Calculated properties

MgO (space group Fm-3m), Ni on Mg's site, charge 0, spin 1, about Oh symmetry, nucleus: O with 5 Mg at 2.10 Å and 1 Ni at 2.11 Å, 2.11 Å from the atom with the most spin, mean of 6 alike by DFT-HSE06 => p-orbital spin population in the atom's PAW sphere 0.037 electrons
m-HfO₂, interstitial iridium, charge 0, spin 1/2, about C1 symmetry, nucleus: O with 3 Hf at 2.13 to 2.22 Å and 1 Ir at 2.15 Å, 2.15 Å from the atom with the most spin by DFT-HSE06 (remark: this charge is never the stable one) => p-orbital spin population in the atom's PAW sphere 0.105 electrons
c-In₂O₃, nitrogen–zinc defect pair (N_O–Zn_In), charge +3, spin 1/2, on the In site with 6 O at a mean 2.19 Å, about C1 symmetry, nucleus: O with 1 N at 1.33 Å and 2 In at 2.29 to 2.31 Å, 1.33 Å from the atom with the most spin, mean of 2 alike by DFT-HSE06 => p-orbital spin population in the atom's PAW sphere 0.117 electrons
cubic Y2O3 (space group Ia-3), Hf on Y's site next to interstitial O, charge 0, spin 1/2, on the Y site with 6 O at a mean 2.28 Å, about C1 symmetry, nucleus: O with 4 Y at 2.23 to 2.32 Å, 2.82 Å from the atom with the most spin by DFT-HSE06 (remark: this charge is never the stable one) => p-orbital spin population in the atom's PAW sphere 0.022 electrons
wurtzite AlN (space group P63mc), Ti on Al's site next to Zn on Al's site, charge +1, spin 1/2, about Cs symmetry, nucleus: N with 3 Al at 1.90 to 1.91 Å and 1 Zn at 2.21 Å, with the most spin by DFT-HSE06 => p-orbital spin population in the atom's PAW sphere 0.403 electrons
alpha-quartz SiO2 (space group P3221), Al on Si's site next to interstitial K, charge +1, spin 1/2, about C1 symmetry, nucleus: O with 2 Si at 1.61 to 1.62 Å, 2.56 Å from the atom with the most spin by DFT-HSE06 (remark: HSE06, which gave the structure, may spread the hole too far) => p-orbital spin population in the atom's PAW sphere 0.046 electrons
zincite (ZnO), sodium–sodium defect pair (Na_Zn–Na_Zn), charge -1, spin 1/2, about Cs symmetry, nucleus: O with 2 Zn at 1.98 Å and 2 Na at 2.25 to 2.27 Å, with the most spin by DFT-HSE06 => p-orbital spin population in the atom's PAW sphere 0.688 electrons
wurtzite GaN (space group No. 186), boron–fluorine defect pair (B_Ga–F_N), charge +1, spin 1/2, about C1 symmetry, nucleus: N with 4 Ga at 1.93 to 1.95 Å, 1.95 Å from the atom with the most spin by DFT-HSE06 (remark: this charge is never the stable one) => p-orbital spin population in the atom's PAW sphere 0.041 electrons
HfSiO4 (space group I41/amd), P on Si's site next to Y on Hf's site, charge +1, spin 1/2, about Cs symmetry, nucleus: O with 1 Si at 1.69 Å, 1 Hf at 2.25 Å and 1 Y at 2.48 Å, with the most spin by DFT-HSE06 => p-orbital spin population in the atom's PAW sphere 0.579 electrons
tetragonal SrTiO3 (space group I4/mcm), Na on Sr's site next to Na on Sr's site, charge -1, spin 1/2, about C1 symmetry, nucleus: Ti with 6 O at 1.84 to 2.09 Å, 2.07 Å from the atom with the most spin, mean of 2 alike by DFT-HSE06 (remark: this charge is never the stable one; some of the distortion may be the host's own) => p-orbital spin population in the atom's PAW sphere -0.003 electrons, d contribution to the site's PAW-sphere spin magnetisation -0.025 electrons
beta-Si3N4 (space group P63/m), Rh on Si's site, charge -2, spin 3/2, about Cs symmetry, nucleus: N with 2 Si at 1.65 Å and 1 Rh at 2.07 Å, 2.07 Å from the atom with the most spin by DFT-HSE06 => p-orbital spin population in the atom's PAW sphere 0.068 electrons
rutile GeO₂ (space group No. 136), cobalt at the germanium position, charge -2, spin 3/2, about D2h symmetry, nucleus: O with 2 Ge at 1.81 Å and 1 Co at 2.01 Å, 2.01 Å from the atom with the most spin, mean of 2 alike by DFT-HSE06 => p-orbital spin population in the atom's PAW sphere 0.027 electrons
alpha-Al₂O₃, lanthanum–magnesium defect pair (La_Al–Mg_Al), charge 0, spin 1/2, about C1 symmetry, nucleus: O with 2 Al at 1.87 to 1.92 Å, 1 Mg at 2.00 Å, 1 O at 2.12 Å and 1 La at 2.18 Å, 2.12 Å from the atom with the most spin by DFT-HSE06 => p-orbital spin population in the atom's PAW sphere 0.357 electrons
m-ZrO₂, ruthenium at the zirconium position, charge +2, spin 1, about C1 symmetry, nucleus: O with 1 Ru at 2.11 Å, 3 Zr at 2.22 to 2.32 Å and 2 O at 2.38 to 2.40 Å, 2.11 Å from the atom with the most spin by DFT-HSE06 (remark: the ground state is unsure) => p-orbital spin population in the atom's PAW sphere -0.042 electrons
BN (space group F-43m), C on N's site next to Mg on B's site, charge -1, spin 1/2, about C3v symmetry, nucleus: N with 4 B at 1.54 to 1.58 Å, 2.33 Å from the atom with the most spin, mean of 3 alike by DFT-HSE06 => p-orbital spin population in the atom's PAW sphere 0.036 electrons
rutile SnO2 (space group P42/mnm), Ga on Sn's site next to Sb on Sn's site, charge +1, spin 1/2, about Cs symmetry, nucleus: O with 1 Ga at 1.99 Å and 2 Sn at 2.07 Å, 2.8 Å from the atom with the most spin, mean of 2 alike by DFT-HSE06 => p-orbital spin population in the atom's PAW sphere 0.022 electrons